Ga2S2SeTeZn (P1), +0.8% strain applied along the [001] axis | HSE06 | cell volume per atom: 24.5 A^3/atom